Computed values

At the SOGGA11 level, MnCoBi3 (#65) (+5.4% shear deformation between [001] and [010]) shows a total magnetic moment per atom of 0.77 μB per atom.
According to HSE06 hybrid DFT, Fe4PtPd (#216) (↑↑ spin arrangement) has a total magnetic moment per atom of 2.04 μB per atom.